BaSn4(PO4)6 [R-3]
functional: DFT-r2SCAN
ab-plane hole mass: 15 m_0